Calculated properties

Formula & Symmetry & Case & Method & Remark & Energy of substitution [eV] \\
\hline
HfNbC$_2$ & No. 123 & Ta replacing Hf, site fraction 1/8 & TPSS & doubtful: it includes the strain energy of another functional's geometry & 0.75 \\
Ti$_3$HfCN$_3$ & No. 160 & Zr replacing Hf, site fraction 1/4 & r²SCAN & doubtful & 0.05 \\
layered lithium niobite & - & F replacing O, site fraction 1/16 & SevenNet-0+D3(BJ) (machine-learned potential) & - & 0.46 \\
SiGe & P-3m1 & Bi substituting for Ge (next to 4 Si), 1 in 16 & PBEsol & - & 1.49 \\
alpha-tungsten disilicide & - & Ge replacing Si, site fraction 1/18 & PET-OMat-S (machine-learned potential) & - & 0.74 \\
calcium diazenide (CaN$_2$) & No. 139 & Ta replacing Ca, site fraction 1/8 & PBEsol & - & 0.48 \\
WMo2 & P-3m1 & Cr substituting for W, 1 in 9 & PBEsol & - & 0.34 \\
BaInBO3F2 & P-62c & Be substituting for B, 1 in 6 & r²SCAN & doubtful: it includes the strain energy of another functional's geometry & 3.48 \\
InAlP$_2$ & No. 156 & Si replacing Al, site fraction 1/9 & PBE & - & 1.88 \\
AlBNP & No. 156 & Zn replacing Al, site fraction 1/9 & MACE-MPA-0+D3(BJ) (machine-learned potential) & - & 3.26 \\
trigonal tellurium & No. 152 & Bi at a substitutional site, site fraction 1/27 & LDA & doubtful: it includes the strain energy of another functional's geometry & -0.28 \\
Nb$_2$W$_2$S$_5$Se$_3$ & No. 156 & Br replacing Se (site 2 of 3), site fraction 1/9 & PBE+D3(BJ) & - & -0.62 \\